DFT results

| compound | space group | case | method | remark | computed electronic band gap [eV] |
|---|---|---|---|---|---|
| Sr2CoWO6 | I4/m | (100) surface, 8.3 Å film | hybrid DFT (HSE06) | not the ground state | 1.85 |